Calculated properties

According to r2SCAN+rVV10, CaSnN2 (space group R-3m) has a cell volume per atom of 13.0 A^3/atom.
According to r²SCAN, MnAs2O6 (space group P-31m) has a density ρ of 5.32 g/cm^3, an energy relative to competing phases of -15 meV per atom and an atomisation energy per atom of 4.42 eV atom⁻¹.
According to PBEsol+DMFT at 600 K with a fixed double counting, La2Co4Cu5Ag (space group Pmmm) (double counting: fixed, bands: pbesol, kelvin: 600) has a minimum of the magnetic-ion character at the VBM and at the CBM (DMFT, 0 if gapless or if the gap is set by a wide band) of 0.00 %.
According to HSE, Nd2ZrVO6 (space group P21/c) (remark: 4f levels left out) has a theoretical Eg^dir of 2.38 eV.
According to r2SCANh, MgSc2ZrO6 (space group R3) has a cell volume per atom of 11.6 A^3/atom.
At the r²SCAN level, MnV5N3 (space group Cm) shows a cell volume per atom of 10.4 A^3/atom.
According to r²SCAN, FeSi3 (space group Pm-3m) has a density ρ of 4.40 g/cm^3, an energy relative to competing phases of 152 meV per atom, an atomisation energy per atom of 4.73 eV atom⁻¹ and a Fermi-level density of states of 0.22 per eV per atom.
According to r²SCAN, the (10-14) CuCrS2 surface (space group R3m) (remark: may be polar) has a γ_surf of 0.69 J/m².
According to r2SCAN+U, Co2Mn2VO6(PO4) (space group C2) has a density ρ of 4.27 g/cm^3 and an energy relative to competing phases of 23 meV per atom.
According to r²SCAN, Ga5C4 (space group P21/c) has a cell volume per atom of 15.7 A^3/atom.
At the r2SCANh level, K2TiTe3 (space group Cmc21) shows a cell volume per atom of 37.7 A^3/atom.
According to r²SCAN, YNi2Sn (space group Fm-3m) has a net magnetization of 0.00 Bohr magnetons per atom.
According to r²SCAN, the (2 1 0) WRuSi surface (space group Pnma) has a γ_surf of 2.43 J/m².
At the r²SCAN level, In3WO6 (space group P2/c) shows a density ρ of 8.05 g/cm^3, an energy relative to competing phases of 224 meV per atom, an atomisation energy per atom of 4.87 eV atom⁻¹ and a Fermi-level density of states of 0.17 per eV per atom.
At the r²SCAN level, ZnAl2GeN4 (space group Pmn21) shows a density ρ of 4.73 g/cm^3 and an atomisation energy per atom of 4.95 eV atom⁻¹.
According to r²SCAN, InGe3N3 (space group R-3) has a density ρ of 4.68 g/cm^3, an energy relative to competing phases of 182 meV per atom, an atomisation energy per atom of 4.00 eV atom⁻¹ and a Fermi-level density of states of 0.22 per eV per atom.
At the r²SCAN level, MoBe4C3 (space group P63/mmc) shows a net magnetization of 0.00 Bohr magnetons per atom.
At the r²SCAN level, GaBN2 (space group Pm) shows a density ρ of 4.42 g/cm^3 and an atomisation energy per atom of 5.35 eV atom⁻¹.
At the r²SCAN level, La2HfO4 (space group Cmce) shows a net magnetization of 0.00 Bohr magnetons per atom.
According to r²SCAN, Mg6TcO8 (space group Fm-3m) has an enthalpy of formation of -2.69 eV atom⁻¹.
According to the relaxation of a second structure type (r2SCAN), NaCdP (space group P4/nmm) has a DFT energy gap shift ΔEg on adopting the C1_b (half-Heusler) structure of -0.20 eV and a volumetric change ΔV/V on adopting the C1_b (half-Heusler) structure of -2.1 %.
At the PBEsol+DMFT at 600 K with a fixed double counting level, LaFe4Al8 (space group I4/mmm) (double counting: fixed, kelvin: 600) shows a minimum of the magnetic-ion character at the VBM and at the CBM (DMFT, 0 if gapless or if the gap is set by a wide band) of 0.00 %.
At the r²SCAN level, the (10-14) NaFeO2 surface (space group R32) (remark: perhaps lowered by a distortion) shows a γ_surf of 0.83 J/m².
At the r²SCAN level, the (01-12) surface of W3B (space group R-3c) shows a vacuum work function of 4.04 eV.